(100) surface of Si0.5Ge0.5 in the 2×1 reconstruction with one F at each end of every dimer, etch step (*Ge)2(*GeF)SiF + HF(g) → (*Ge)(*GeF)SiF2 + *GeH (HF breaking the Si-Ge back bond), reacting Si: initial d(Si-F) = 1.59 Å, d(Si-Ge) = 2.38, 2.38, 2.46 Å, 2.38 Å bond broken, 1.22 nm² supercell; r2SCAN+rVV10 (remark: this method missed its lab check on barriers; one random arrangement of the alloy); E_act (adsorbed reactants → TS) 1.54 eV; relative TS energy (separated reactants = 0) 0.95 eV; ΔE‡_rev 1.74 eV
Si(100)-(2×1), with one H on each dimer atom, etch step (*Si)2(*SiH)SiF + H2O2(g) → (*Si)2SiF(OH) + *SiH(OH) (H2O2 breaking the Si-Si dimer bond), 1.18 nm² cell; HSE06-D3(BJ)//r2SCAN+rVV10 with a CCSD(T) cluster correction (remark: r2SCAN+rVV10 missed its lab check on barriers; a higher saddle may lie on the way; a lower path may exist; a structure isn't fully relaxed; other bonds change too); Ea (relative to an intermediate) 2.08 eV
a-Al2O3 with an OH site density of 7.2 sites/nm², reaction O-H* + SiMe3Cl → O-SiMe3* + HCl (SiMe3Cl = chlorotrimethylsilane), slab cell with a surface area of 1.11 nm²; HSE06-D3(BJ)//r2SCAN+rVV10 (remark: r2SCAN+rVV10 missed its lab check on barriers; a lower path may exist; one patch of a glass that a learned potential made; other bonds change too; the slab has a lower form); surface reaction barrier starting from the adsorbed state 0.45 eV; ETS − E(separated reactants) -0.40 eV; largest step barrier relative to a minimum on the path 0.71 eV
methylated a-SiO2 (SiOCH model) with 2.8 Si-CH3 and 1.4 OH per nm², reaction O-H* + Si2H6 → O-SiH3* + SiH4, slab cell with a surface area of 1.45 nm²; rev-vdW-DF2//r2SCAN+rVV10 (remark: r2SCAN+rVV10 missed its lab check on barriers; one patch of a glass that a learned potential made; the slab may have a lower form); surface reaction barrier starting from the adsorbed state 1.82 eV; ETS − E(separated reactants) 1.40 eV
H-covered Ru(0001) (1 ML, fcc sites), reaction Ru(EtCp)2 → C14H17Ru* + H* (by C-H scission; Ru(EtCp)2 = bis(ethylcyclopentadienyl)ruthenium), slab cell with a surface area of 1.01 nm²; RPBE//r2SCAN+rVV10 (remark: r2SCAN+rVV10 missed its lab check on barriers); surface reaction barrier starting from the adsorbed state 2.17 eV; ETS − E(separated reactants) 2.45 eV
bare W(110), reaction HfCp2Me2 → Hf(C5H5)2Me* + Me* (HfCp2Me2 = bis(cyclopentadienyl)dimethylhafnium), 1.13 nm² cell; optB88-vdW//r2SCAN+rVV10 (remark: r2SCAN+rVV10 missed its lab check on barriers; the adsorbed molecule has a nearly broken bond); surface reaction barrier starting from the adsorbed state 1.80 eV
β-Si3N4(0001) with 6.0 OH and 6.0 NH per nm², reaction O-H* + hexyne → O-(hexyne·H)* (hexyne = 3-hexyne), 1.50 nm² cell; ωB97M-V//r2SCAN+rVV10 (remark: r2SCAN+rVV10 missed its lab check on barriers; the slab has a lower form); surface reaction barrier starting from the adsorbed state 2.10 eV; ETS − E(separated reactants) 1.41 eV
4H-SiC(0001) with a monolayer of OH (one on each top-layer Si), etch step (*C)3Si(OH) + HBr(g) → (*C)2SiBr(OH) + *CH (HBr breaking the Si-C back bond), 0.98 nm² slab model; HSE06-D3(BJ)//r2SCAN+rVV10 (remark: r2SCAN+rVV10 missed its lab check on barriers; on the hexagonally stacked one of this polytype's two terraces); E_act (adsorbed reactants → TS) 3.80 eV; relative TS energy (separated reactants = 0) 3.47 eV; ΔE‡_rev (from an intermediate) 0.85 eV; overall activation energy (maximum energy increase from any state to any subsequent state) 3.80 eV
hydroxylated monoclinic-phase HfO2 (-111), OH site density 2.3 per nm² terminal plus 2.3 per nm² bridging, reaction O-H* + MoOCl4 → O-MoOCl3* + HCl (first ligand exchange), lateral cell area of 1.31 nm²; rev-vdW-DF2//r2SCAN+rVV10 (remark: r2SCAN+rVV10 missed its lab check on barriers; a lower path may exist); barrier height referenced to the adsorbed state 0.65 eV; saddle-point energy relative to the separated reactants -0.69 eV; reverse activation barrier measured from the adsorbed final state 1.10 eV